DFT results

Q: What does r2SCAN+rVV10 give for Mo6 cluster adsorbed on clean TaC(100) (minimum-energy piled-up or vertical arrangement) (remark: the program warned about an electronic state)?
A: The shortest Mo-Mo distance in the cluster is 2.37 Å, the shortest distance to a surface C atom is 2.01 Å, the cluster charge by Bader (QTAIM) partitioning is 0.74 e, the Σm_Hirshfeld over the cluster atoms (spin only) is 0.5 μ_B and the adhesion energy of the cluster to the support, without cluster relaxation energy (positive = attractive) is 15.90 eV.

Task: estimate the r2SCAN+rVV10 result for the reaction Ru(tmm)(CO)3 → C7H5O3Ru* + H* (by C-H scission; Ru(tmm)(CO)3 = tricarbonyl(trimethylenemethane)ruthenium) at a full inhibitor layer of ethanol (bound by EtOH → C2H5O* + ½ H2; 6.7 per nm²), less one molecule per cell, on bare W(110) (1.48 nm² cell) (remark: other bonds change too; the inhibitors move aside, over an unknown barrier; the reference layer relaxed to a lower form).
Answer: dTS(C–H), reacting atoms 1.48 Å, dTS(H–W), reacting atoms 1.78 Å and dTS(C–W), reacting atoms 2.53 Å

Task: estimate the ωB97M-V//r2SCAN+rVV10 result for bis(ethylcyclopentadienyl)ruthenium adsorbed on a full inhibitor layer of methanesulfonic acid (bound by MeSO3H + NH2* → CH3SO3* + NH3; 3.4 per nm²), less one molecule per cell, on a-Si3N4 with an areal density of 4.3 per nm² for NH2 and 4.3 per nm² for NH (surface cell area 1.16 nm²) (remark: not checked against measurements; one patch of a glass that a learned potential made; the slab has a lower form).
Answer: molecular adsorption energy, E(surface + molecule) − E(surface) − E(molecule) -1.03 eV

Q: What does r2SCAN+rVV10 give for the reaction O-H* + Hf(MeCp)2Me(OMe) → O-Hf(MeCp)2(OMe)* + CH4 (Hf(MeCp)2Me(OMe) = methoxo(methyl)bis(methylcyclopentadienyl)hafnium) at a full inhibitor layer of trimethoxy(propyl)silane (bound by Si(nPr)(OMe)3 + H* → SiC5H13O2* + CH4O; 2.8 per nm²), less one molecule per cell, on amorphous SiO2 surface bearing 4.1 OH groups per nm² (surface cell area 1.45 nm²) (remark: an unconfirmed saddle; one patch of a glass that a learned potential made; the slab has a lower form)?
A: The transition-state Bader charge of the reacting O atom is -1.52 e, the transition-state Bader charge of the reacting H atom is 0.42 e, the transition-state Bader charge of the reacting Hf atom is 2.33 e and the transition-state Bader charge of the reacting C atom is -0.47 e.

Task: estimate the rev-vdW-DF2 on r2SCAN+rVV10 geometries result for the reaction Si-N + H2 → Si-H + H-N of one molecule with one Si-N bond in amorphous SiN:H containing 20 at.% hydrogen (modeled as Si44N62H26) (single reaction site picked for a low TS: breaking bond 1.75 Å, first shell of attacked Si 4 N, first shell of leaving N 3 Si, angles to the bond at leaving atom 116° and 133°) (remark: the same calculation in r2SCAN+rVV10 missed its lab check on reaction energies; the glass is a bond-switching model; the attacked bond doesn't fully break).
Answer: ΔEr with respect to the isolated gas molecule and the empty glass host (exothermic if < 0) -0.21 eV

Task: estimate the DFT (r2SCAN) result for layered hexagonal AlN alloyed with Lu (16.7% of the cation sublattice), flat layers imposed (wz (0001) in-plane lattice, ε∥ = +1%, 1 SQS, Al40Lu8N48) (remark: not checked against measurements).
Answer: unit-cell edge length a 3.243 Å and c-axis lattice constant 4.525 Å

Task: estimate the RPBE on r2SCAN+rVV10 geometries result for a short-circuited TiN(111)/Hf0.5Zr0.5O2(001)/TiN(111) capacitor with a polar Pca2_1 film and Ti-terminated electrodes (8 cation planes thick, ordered alloy, rock-salt TiN strained to fit the film, abrupt single-domain model, polarization counted from cubic fluorite, with 1/6 O removed for each outermost cation at its top interface, polarized toward the top interface) (remark: the same calculation in HSE06 missed its lab check; a band edge is near the Fermi level in r2SCAN+rVV10, so carriers may spill into the film).
Answer: EC − EF at the interface that the polarisation points away from 0.74 eV, electron barrier Φe at the interface with positive bound polarization charge 0.25 eV, p-type SBH (polarization away from the interface) 3.39 eV and depth of the valence-band maximum below the electrode Fermi level (P toward the interface) 3.88 eV

Task: estimate the DFT (r2SCAN) result for the (321) twin boundary in rutile SnO2 (remark: not checked against measurements).
Answer: work of separation into two free surfaces 2.11 J/m2

Q: What does r2SCAN+rVV10 give for an inhibitor layer of ethanethiol (bound by EtSH → C2H5S* + ½ H2) on bare Mo(110) (1.54 nm² cell, 0.7 molecules per nm²)?
A: The ⟨d(S–Mo)⟩ for bonds to the surface is 2.43 Å, the mean net Bader charge of the largest adsorbed fragment per molecule is -0.58 e and the inhibitor-induced change in the dipole moment of the cell, relative to the uninhibited surface, positive if its positive end points away from the surface is 0.47 e Å.

Task: estimate the DFT (r2SCAN) result for an In atom (bonded to 5 O; 3.80 Å from the defect) at an O vacancy (charge 0; the missing O was bonded to 2 In, 1 Ga and 1 Zn; nearest metals Ga at 1.6 Å, Zn at 1.7 Å, In at 2.5 Å, In at 3.2 Å and Ga at 3.8 Å) in a-InGaZnO4 at a low density of 5.24 g/cm³ (remark: such values missed their lab check, which had only other elements; a learned potential made the glass).
Answer: C_Q(¹¹⁵In) 217 MHz and η (EFG) 0.85

Task: estimate the rev-vdW-DF2 on r2SCAN+rVV10 geometries result for single Mn atom on S-deficient freestanding monolayer 1T-SnS2, one S atom removed from the top surface (remark: not checked against measurements; a trap on the path costs more to leave; from below, a trap on the path costs more to leave; assumes that the spin changes freely).
Answer: activation energy for passing through the sheet from below, starting from the landing site 0.69 eV

Q: What does rev-vdW-DF2 give for CCC(ads) → C2(ads) + C(ads) on Rh(211) (remark: this method missed its lab check)?
A: The activation energy (Ea) relative to the adsorbed reactant state is 1.01 eV.

Task: estimate the r2SCAN+rVV10//rev-vdW-DF2 result for loss of one H atom from adsorbed CH3NCH2 to the surface, forming CH3NCH* and H*, on Si-terminated TiSi2 (C54) (111) (remark: the same calculation in rev-vdW-DF2 missed its lab check).
Answer: activation energy (Ea) relative to the adsorbed reactant state 1.01 eV and ETS relative to the gas-phase reactant -0.91 eV

Task: estimate the r2SCAN on PBEsol geometries result for Ge randomly substituted for Si in NiSi2 (space group Fm-3m, no. 225) (c = 2.9/100 per lattice site, or 4% relative to Si sites only).
Answer: approximate Ni share of the projected DOS at the Fermi level 65 %, approximate Si share of the projected DOS at the Fermi level 32 % and approximate Ge share of the projected DOS at the Fermi level 3 %

Task: estimate the transition-state theory on r2SCAN+rVV10 result for the etch step (*Si)GeF3 + HF(g) + H2O(g) → *SiH + GeF4(g) + H2O(g) (HF breaking the last Ge-Si back bond, with H2O as the proton's relay) on Si(111) with one H bonded to every outermost Si atom (1.15 nm² supercell) (remark: this method missed its lab check on barriers).
Answer: log10 of the surface reaction rate constant in s⁻¹ at 25 °C, from the adsorbed state -17.4, log10 of the surface reaction rate constant in s⁻¹ at 250 °C, from the adsorbed state -5.2 and log10 of the surface reaction rate constant in s⁻¹ at 600 °C, from the adsorbed state 1.3

Task: estimate the scalar-relativistic r2SCAN result for a pair of neutral Ca and Br atoms in vacuum (zero of energy at infinitely separated atoms, lowest electronic state obtained) (remark: not checked against measurements).
Answer: pair interaction energy at an interatomic distance of 1.2 Å 57.92 eV, pair interaction energy at an interatomic distance of 1.3 Å 39.97 eV, pair interaction energy at an interatomic distance of 1.4 Å 27.36 eV, pair interaction energy at an interatomic distance of 1.5 Å 18.06 eV, pair interaction energy at an interatomic distance of 1.6 Å 11.35 eV and pair interaction energy at an interatomic distance of 1.8 Å 2.987 eV

Q: What does vdW-DF2 give for Hf(OiPr)4 adsorbed on TiN(111), with a full layer of O in the places of the next N, and H on one O in three (coverage 0.62 per nm², intact) (remark: not checked against measurements; an idealized termination; counts from the monomer, though the vapour can be largely dimers)?
A: The adsorbate binding energy Eb (more negative = stronger binding) is -2.08 eV.

Task: estimate the PBE0-D3(BJ)//ωB97X-D3(BJ) result for gaseous RuH2Cl⁺ (quintet, rearranged, cation of: chlorodihydridoruthenium) (remark: a ground state's spin is unsure).
Answer: Eel(S = 1) − Eel(S = 2) 0.21 eV

Q: What does ωB97M-V without VV10//ωB97X-D3(BJ) give for gaseous MoCp2Br2 (name: dibromobis(cyclopentadienyl)molybdenum) (remark: not checked against measurements)?
A: The α_iso (static, electronic) is 26.9 Å3.

Q: What does ωB97M-V/C-PCM//B3LYP-D4 give for Si–Ge bond oxidation by aqueous H2O2/HCl in the SiH2(GeH3)-GeH3 cluster model of SiGe (concerted oxidation pathway, 3 extra explicit waters, 1 mol L⁻¹ pre-associated etchant) (remark: this method missed its lab check; ωB97M-V's barriers for Ge and SiGe are far above those from measured etch rates)?
A: The ΔG‡ at 25 °C (maximum rise in G from the reactants or any prior minimum) is 140.0 kJ/mol and the base-10 logarithm of the per-bond Eyring rate in s⁻¹ at 25 °C and a pre-associated etchant concentration of 1 mol L⁻¹ is -11.7.

Task: estimate the r2SCAN on r2SCAN+rVV10 geometries result for an F atom (bonded to 3 Ru of the surface; accepting an H bond from F) of reacted F2 (split into HF (with H from the slab, with no bond to the surface) and F (on Ru)) on Ru(0001) slab with H adatoms in threefold fcc sites at full monolayer coverage (coverage = 0.99/nm2) (remark: other products may be lower).
Answer: initial-state Bader charge of F (no core hole) -0.69 e, atoms-in-molecules (AIM) charge on F with the core vacancy present and its charge counted -0.07 e and adsorbate Bader electron gain in the core-hole state (overstates charge transfer) 0.36

Q: What does one-shot HSE06 on r2SCAN+rVV10 orbitals and geometries give for a (100)-cut slab of θ-Al2O3 (C2/m) with 6 cationic layers and vacuum on both sides (Miller indices referred to a 11.8 × 2.9 × 5.6 Å cell, under +2% biaxial strain, clean surfaces) (remark: not checked against measurements; the k-mesh can miss a band edge)?
A: The ionization energy averaged over both surfaces is 7.87 eV, the EA (average of both surfaces) is 1.96 eV and the calculated band gap Eg (counting any surface states) is 5.91 eV.

Q: What does ωB97M-V/SMD//B3LYP-D4 with 12 explicit outer waters give for aqueous [RuO3(OH)(H2O)] (trigonal bipyramidal, doublet) (remark: spin-contaminated)?
A: The average total charge on the outer waters (IAO analysis) is 0.16 e.

Q: What does ωB97M-V/C-PCM//B3LYP-D4 give for the aqueous cleavage of the B-N bond of B(OH)2-NHBH2 (a cluster model of boron nitride) by F⁻ (with 3 extra explicit water molecules and 1 M etchant, via an associative route) (remark: this method missed its lab check)?
A: The ΔG‡ at 25 °C (maximum rise in G from the reactants or any prior minimum) is 111.9 kJ/mol and the lg(k/s⁻¹) per bond from Eyring theory at 25 °C and c(etchant) = 1 mol/L is -6.8.

Q: What does r2SCAN on HSE06 geometries give for P on O's site in MgO (space group Fm-3m) (charge +2, spin 1/2, about C2 symmetry, nucleus: O with 6 Mg at 2.07 to 2.14 Å, 3.24 Å from the atom with the most spin, mean of 2 alike) (remark: this charge is never the stable one)?
A: The ¹⁷O CQ is 0.52 MHz and the spin density integrated over the atom's Voronoi cell is 0.015 electrons.

Q: What does r2SCAN+rVV10 give for rutile TiO2 with 5 Zr for Ti in 8 formula units (one quasi-random cell, stress-free, space group Imm2) (remark: not checked against measurements)?
A: The mean distance between titanium and its coordinating neighbours is 1.957 Å, the d_min of Ti bonds is 1.859 Å, the effective coordination number of Ti is 5.5, the max. Ti displacement from ideal site is 0.18 Å, the mean distance between zirconium and its coordinating neighbours is 2.090 Å and the d_min of Zr bonds is 2.058 Å.

Q: What does PBEsol (partly with r2SCAN force constants) + T-matrix and Boltzmann transport give for a Fe dopant on a Zn site (FeZn) in zincite (ZnO) (charge state +1, 5 unpaired electrons, free-carrier scattering neglected, defect concentration 1 × 10²⁰ cm⁻³, directionally averaged) (remark: the same calculation in r2SCAN missed its lab check on dopants that give free carriers; the defect's scattering is probably a little low; leaves out scattering by the defect's spin or reorientation)?
A: The κph at 300 K for a 20 nm phonon-boundary scattering length is 9.77 W m-1 K-1, the κph at 300 K for a 100 nm phonon-boundary scattering length is 19.2 W m-1 K-1 and the κph at 300 K for a 1000 nm phonon-boundary scattering length is 32.0 W m-1 K-1.

Task: estimate the optB88-vdW//rev-vdW-DF2 result for the decomposition of adsorbed Ir(acac)2 to adsorbed Ir(acac) and adsorbed acetylacetonate on Ir(111) (acac: acetylacetonate) (remark: the same calculation in rev-vdW-DF2 missed its lab check; the barrier may be too low, as DFT didn't follow the whole path; DFT didn't follow the whole path; the saddle is mainly another motion than the bond's breaking).
Answer: activation energy (Ea) relative to the adsorbed reactant state 0.96 eV

Q: What does transition-state theory on ωB97M-V//r2SCAN+rVV10 give for the reaction O-H* + MoO2Cl2 → O-MoO2Cl* + HCl at a full inhibitor layer of butylphosphonic acid (bound by BuPO3H2 + OH* → PC4H10O3* + H2O; 3.4 per nm²) on amorphous TiO2 with 4.1 OH per nm² (1.46 nm² cell, gas at 10 Pa) (remark: not checked against measurements; a higher saddle may lie on the way; an unconfirmed saddle; one patch of a glass that a learned potential made; the separated products may be too high; with estimated vibrations)?
A: The common logarithm of the net per-site reaction rate in s⁻¹ at 250 °C, competition from other reactions ignored is -21.5, the common logarithm of the net per-site reaction rate in s⁻¹ at 400 °C, competition from other reactions ignored is -16.9 and the common logarithm of the net per-site reaction rate in s⁻¹ at 550 °C, competition from other reactions ignored is -13.9.

Q: What does HSE06 (partly with r2SCAN force constants) + T-matrix give for a Sr dopant on a Si site (SrSi) in 4H-SiC (space group P63mc, no. 186) (-2 charged defect on a quasi-cubic Si site of the 4H lattice) (remark: not checked against measurements; the defect's scattering is probably a little low; a weak resonance can come from the cell's size; from a small supercell, whose images affect the defect strongly)?
A: The phonon frequency at the scattering resonance is 3.2 THz.

Task: estimate the hybrid DFT (HSE06) result for (N2)_i in amorphous In–Ga–Zn–O (In:Ga:Zn = 3:1:1) (EF = E_CBM, with respect to N2(g)) (remark: a learned potential made the glass; not checked against measurements; without dispersion).
Answer: standard deviation among sites neighboring voids of the formation energy of the defect with charge 0 0.44 eV

Task: estimate the rev-vdW-DF2//r2SCAN+rVV10 result for the reaction H* + H* → H2(g) (recombinative desorption) at an adatom and the nearest rest atom (Ge-H and Ge-H) on Si(111)-2×2 with adatoms, otherwise clean (1.54 nm² supercell) (remark: not checked against measurements; includes a rearrangement after desorption).
Answer: ΔE_des of the gaseous product -0.52 eV